Y$_{11}$Ni$_4$In$_9$ [Cmmm] | r2SCAN | DOS(E$_F$) 0.52 per eV per atom
Ca$_2$PdPt$_3$As$_4$ [P$\bar{4}$m2] | r2SCAN | bare conduction-electron plasma energy E$_p$ 3.95 eV | minimum Drude plasma frequency over polarization directions 3.22 eV | energy of the lowest plasmon mode 15.03 eV | −ε′/ε″ (633 nm) 0.75 | solar absorptance α$_s$ (opaque) 42 % | luminous transmittance of a 10 nm thick film 45 %
KLiNpCl5 [C2/c] | HSE06 | theoretical smallest valence-to-conduction band separation at the same k-point 3.68 eV
In3WO7 [P1] | r2SCAN+U | mean atoms-in-molecules (AIM) basin volume for In 12.0 Å3 | mean atoms-in-molecules (AIM) basin volume for W 9.9 Å3 | mean atoms-in-molecules (AIM) basin volume for O 12.6 Å3
MnIr$_6$Ga$_5$ [Immm] | r2SCAN | number of 3d electrons per manganese atom in filled states 5.5 | E$_F$-referenced center of mass of the occupied Mn 3d partial DOS -3.19 eV | number of 5d electrons per iridium atom in filled states 8.1 | E$_F$-referenced center of mass of the occupied Ir 5d partial DOS -3.60 eV | number of 4s electrons per gallium atom in filled states 1.0 | E$_F$-referenced center of mass of the occupied Ga 4s partial DOS -8.72 eV
Sr4Pt9Al24 [P-1] | r2SCAN | mean atoms-in-molecules (AIM) basin volume for Sr 17.2 Å3 | mean atoms-in-molecules (AIM) basin volume for Pt 38.5 Å3 | mean atoms-in-molecules (AIM) basin volume for Al 9.9 Å3
Tl$_2$Cu$_3$RhF$_{12}$ [C2/m] | r2SCAN+U | average net Bader charge per Tl atom 0.92 e | average net Bader charge per Cu atom 1.46 e | average net Bader charge per Rh atom 2.01 e | average net Bader charge per F atom -0.68 e
PbMnPtO$_6$ [P$\bar{3}$1c] | r2SCAN | theoretical E$_g$ 0.17 eV